LaSbTe (space group Pnma, orthorhombic) by HSE06 -> theoretical band gap 0.47 eV
LaTcO<sub>2</sub>N (space group Pmc2<sub>1</sub>, orthorhombic) by r2SCAN -> theoretical band gap 0.00 eV
NaGeP (space group P6<sub>3</sub>mc, hexagonal) by HSE06 -> theoretical band gap 1.10 eV
Ag<sub>3</sub>Al<sub>2</sub>Te<sub>4</sub>I (space group I-4m2, tetragonal) by DD-RSH-CAM with spin-orbit coupling -> theoretical band gap 1.69 eV
Cu4NiO5 (space group Imm2) by r2SCAN -> theoretical band gap 0.73 eV
Ba2Lu2S5 (space group Cmcm) by HSE06 -> theoretical band gap 2.31 eV
Au<sub>20</sub>Te<sub>3</sub>S<sub>7</sub> (space group P1, triclinic) by HSEsol -> theoretical band gap 2.53 eV
Cu2GeTe2Se (space group Cc) by HSE06 -> theoretical band gap 0.22 eV
Rb<sub>5</sub>AgO<sub>2</sub>(CO<sub>3</sub>) (space group Pmm2, orthorhombic) by HSE06 -> theoretical band gap 2.43 eV
silver tetrathioarsenate (Ag<sub>3</sub>AsS<sub>4</sub>) (space group Pmn2<sub>1</sub>, orthorhombic) by PBE -> theoretical band gap 0.29 eV
KMgP (space group P4/nmm, tetragonal) by DD-RSH-CAM -> theoretical band gap 2.93 eV
disodium tetrafluoroberyllate (Na<sub>2</sub>BeF<sub>4</sub>) (space group P-3m1, trigonal) by GW (G₀W₀@r²SCAN) -> theoretical band gap 12.09 eV
PdRb2I5 (space group No. 123) by HSE06 -> theoretical band gap 0.32 eV
Ge<sub>2</sub>RuI<sub>6</sub> (space group C2/m, monoclinic) by r²SCAN+rVV10 -> theoretical band gap 0.36 eV
RbAlH<sub>2</sub> (space group Pnma, orthorhombic) by DD-RSH-CAM with spin-orbit coupling -> theoretical band gap 2.13 eV
Sc<sub>2</sub>Tl (space group P6<sub>3</sub>/mmc, hexagonal) by r2SCAN -> theoretical band gap 0.00 eV